First-principles data

## ZrSeHI, two-dimensional (2D) nanosheet, bilayer, one layer rotated by 180°, Se directly above H
rev-vdW-DF2 results
binding energy of the two layers: 0.290 J/m²

## TaNbCSe2, sheet, two layers, parallel, Se over Nb
r²SCAN+D3(BJ) results
binding energy of the two layers: 0.507 J/m²

## BSe, two-dimensional (2D) nanosheet, 2L, θ = 180°, Se atop Se
rVV10 results
binding energy of the two layers: 0.260 J/m²

## GeP, two-dimensional (2D) nanosheet, bilayer, parallel stacking, P over P
DFT (LDA) results
binding energy of the two layers: 0.072 J/m²

## PbZnSeTe, two-dimensional (2D) nanosheet, bilayer, one layer rotated by 180°, Se at the hollow site
r²SCAN+D3(BJ) results
binding energy of the two layers: 0.270 J/m²

## ordered GeSe0.5Te0.5, two-dimensional (2D) nanosheet, 0°-stacked bilayer with Se directly above non-interfacial Ge
rev-vdW-DF2 results
binding energy of the two layers: 0.419 J/m²

## VSe2H, two-dimensional (2D) nanosheet, 2L, θ = 180°, Se atop Se
MACE-MPA-0+D3(BJ) (machine-learned potential) results
binding energy of the two layers: 0.431 J/m²

## Te2Se, two-dimensional (2D) nanosheet, 2L, θ = 180°, Te atop Te
DFT (LDA) results
binding energy of the two layers: 0.300 J/m²

## InSb2Te4, two-dimensional (2D) nanosheet, bilayer, parallel stacking, Te over Sb
r²SCAN+D3(BJ) results
binding energy of the two layers: 0.362 J/m²

## PbAt2, two-dimensional (2D) nanosheet, 180°-twisted bilayer with At directly above non-interfacial At
SCAN+rVV10 results
binding energy of the two layers: 0.188 J/m²

## InGaSSe2, two-dimensional (2D) nanosheet, bilayer, one layer rotated by 180°, Se directly above In
CHGNet 0.3.0+D3(BJ) (machine-learned potential) results
binding energy of the two layers: 0.372 J/m²